Computed values

Within PBEsol, ordered Sn0.5Ge0.5 (space group #119) (uniaxial [110] strain of +3.6%, laterally clamped) is found to have a density of states N(E) averaged over approximately EF ± 0.2 eV of 0.456 states/eV per atom, a ⟨vF⟩ of 12.36 10⁵ m/s and a tension-positive uniaxial stress of 3.962 GPa.

SrPbNb2O6 (space group #123) (under biaxial strain of +3% in the (001) plane, other dimensions fixed) was studied in PBE, where its density of states N(E) averaged over approximately EF ± 0.2 eV equals 0.351 states/eV per atom, its strain energy Es equals 28.64 meV per atom and its ⟨σ∥⟩ (tension positive) equals 10.56 GPa.

Within revPBE, AgHgO (space group #123) (pressure: 2.5 GPa) is found to have a density of states N(E) averaged over approximately EF ± 0.2 eV of 0.396 states/eV per atom and a ⟨vF⟩ of 5.601 10⁵ m/s.

Tl5Sb4Bi (space group #119) was studied in PBE, where its density of states N(E) averaged over approximately EF ± 0.2 eV equals 0.203 states/eV per atom.

HfTiSi2 (space group Cmmm) was studied in LDA, where its density of states N(E) averaged over approximately EF ± 0.2 eV equals 0.478 states/eV per atom.

Within PBE, AgHgClBr (space group #156) is found to have a density of states N(E) averaged over approximately EF ± 0.2 eV of 0.856 states/eV per atom and a ⟨vF⟩ of 1.566 10⁵ m/s.

Ag2Al3 (space group P-3m1) was studied in PBE, where its density of states N(E) averaged over approximately EF ± 0.2 eV equals 0.348 states/eV per atom.

Ti2CS MAX phase was studied in PBEsol (remark: doubtful), where its density of states N(E) averaged over approximately EF ± 0.2 eV equals 0.255 states/eV per atom.

Cu3Pd3Sb2 (space group #119) (with the lattice vectors of Pt3Pd3Sb2) was studied in PBEsol, where its density of states N(E) averaged over approximately EF ± 0.2 eV equals 0.567 states/eV per atom.

Within r²SCAN+rVV10, CaNi5 (space group #191) is found to have a density of states N(E) averaged over approximately EF ± 0.2 eV of 0.885 states/eV per atom, a degree of spin polarisation around EF of -69.08 % and a maximum site-projected spin moment of 0.575 Bohr magnetons.

Within PBE, ZrRuN2 (space group #187) is found to have a density of states N(E) averaged over approximately EF ± 0.2 eV of 0.724 states/eV per atom, a directionally averaged bare plasma frequency of 3.783 eV, an in-plane Drude plasma frequency of 4.379 eV, an intraband plasma energy for polarisation parallel to the c axis of 2.140 eV, a ⟨ρλ⟩ (orientational average) of 11.20 10⁻¹⁶ Ω m² and a basal-plane ρλ of 8.464 10⁻¹⁶ Ω m².

AlB2-type ThAl2 was studied in PBEsol, where its density of states N(E) averaged over approximately EF ± 0.2 eV equals 0.242 states/eV per atom, its ⟨vF⟩ equals 4.419 10⁵ m/s, its VRH shear modulus G equals 62.00 GPa, its E_Hill equals 151.8 GPa, its elastic tensor component C11 equals 192.5 GPa and its elastic tensor component C12 equals 49.32 GPa.

Within LDA, Co2Pd (space group #140) (with the lattice vectors of Co2Cu) is found to have a density of states N(E) averaged over approximately EF ± 0.2 eV of 1.219 states/eV per atom, a degree of spin polarisation around EF of -66.52 % and a maximum site-projected spin moment of 1.636 Bohr magnetons.

hcp Ru ((10-10)-plane biaxial strain: -1.5%) was studied in r²SCAN, where its density of states N(E) averaged over approximately EF ± 0.2 eV equals 0.755 states/eV per atom, its ⟨vF⟩ equals 6.857 10⁵ m/s, its strain energy Es equals 14.82 meV per atom and its ⟨σ∥⟩ (tension positive) equals -11.65 GPa.

Within rSCAN, PtNi3Ti2Si2 (space group #6) (uniaxial strain ε = +1.2% along [001]) is found to have a density of states N(E) averaged over approximately EF ± 0.2 eV of 0.435 states/eV per atom.

Within PBEsol, HMnO2 (space group #63) is found to have a density of states N(E) averaged over approximately EF ± 0.2 eV of 0.370 states/eV per atom, a degree of spin polarisation around EF of 97.74 % and a maximum site-projected spin moment of 3.724 Bohr magnetons.

Within LAK, ordered PdGe0.25Si0.75 (space group #6) ((010)-plane biaxial strain: -3%) is found to have a density of states N(E) averaged over approximately EF ± 0.2 eV of 0.208 states/eV per atom.

Within revTPSS, WMoN2 (space group P-3m1) (+2% biaxial strain in the (0001) plane) is found to have a density of states N(E) averaged over approximately EF ± 0.2 eV of 0.457 states/eV per atom and a ⟨vF⟩ of 6.974 10⁵ m/s.

Au3CuSn4 (space group P2/m) (-2.4% biaxial strain in the (010) plane, other dimensions held) was studied in r²SCAN, where its density of states N(E) averaged over approximately EF ± 0.2 eV equals 0.302 states/eV per atom and its ⟨σ∥⟩ (tension positive) equals -5.488 GPa.

TiNbCo4 (space group #216) was studied in LDA, where its density of states N(E) averaged over approximately EF ± 0.2 eV equals 1.464 states/eV per atom.

Within PBEsol, WNb6 (space group Fmmm) (+1.2% uniaxial strain along [100]) is found to have a density of states N(E) averaged over approximately EF ± 0.2 eV of 1.169 states/eV per atom, a strain energy Es of 1.133 meV per atom and a tension-positive uniaxial stress of 2.350 GPa.

Within LDA (VWN), Ta3MoVC5 (space group #160) is found to have a density of states N(E) averaged over approximately EF ± 0.2 eV of 0.451 states/eV per atom.

Within LDA, Ge4SnC3 (space group P3m1) (+1.5% biaxial strain in the (0001) plane, other dimensions held) is found to have a density of states N(E) averaged over approximately EF ± 0.2 eV of 0.148 states/eV per atom, a strain energy Es of 6.048 meV per atom and a ⟨σ∥⟩ (tension positive) of 4.301 GPa.

Within LDA, SnWSe4 (space group #10) is found to have a density of states N(E) averaged over approximately EF ± 0.2 eV of 0.380 states/eV per atom.

Within PBE, fcc Cu is found to have a density of states N(E) averaged over approximately EF ± 0.2 eV of 0.304 states/eV per atom, a ⟨vF⟩ of 10.91 10⁵ m/s, a VRH shear modulus G of 50.55 GPa, an E_Hill of 135.3 GPa, an elastic tensor component C11 of 174.6 GPa and an elastic tensor component C12 of 122.1 GPa. When it is measured, the shear modulus is 44 GPa (fcc), the Young's modulus is 130 GPa (fcc), the C11 is 168 GPa (fcc, single crystal, 298 K) and the C12 is 123.9 GPa (single crystal, 298 K).

Within RPBE, ScBiFe2O6 (space group #146) is found to have a density of states N(E) averaged over approximately EF ± 0.2 eV of 0.504 states/eV per atom, a degree of spin polarisation around EF of -99.97 % and a maximum site-projected spin moment of 3.615 Bohr magnetons.

Within PBE+D3(BJ), BiVAs2Cl2 (space group #187) is found to have a density of states N(E) averaged over approximately EF ± 0.2 eV of 0.774 states/eV per atom, a degree of spin polarisation around EF of 55.83 % and a maximum site-projected spin moment of 0.749 Bohr magnetons.

TaWN2 (space group #25) ((100)-plane biaxial strain: -1.5%) was studied in rev-vdW-DF2, where its density of states N(E) averaged over approximately EF ± 0.2 eV equals 0.393 states/eV per atom, its ⟨vF⟩ equals 5.334 10⁵ m/s, its strain energy Es equals 11.55 meV per atom and its ⟨σ∥⟩ (tension positive) equals -12.19 GPa.

Within r²SCAN, CaLaCu4Ge4 (space group #12) is found to have a density of states N(E) averaged over approximately EF ± 0.2 eV of 0.316 states/eV per atom.

Within LDA, Sc2YN3 (space group #164) is found to have a density of states N(E) averaged over approximately EF ± 0.2 eV of 0.035 states/eV per atom.

Within PBEsol, Co2ZrSi2 (space group #139) is found to have a density of states N(E) averaged over approximately EF ± 0.2 eV of 0.510 states/eV per atom.

Within PBE, La2Lu2Si3 (space group #187) (pressure: 1.5 GPa) is found to have a density of states N(E) averaged over approximately EF ± 0.2 eV of 1.072 states/eV per atom.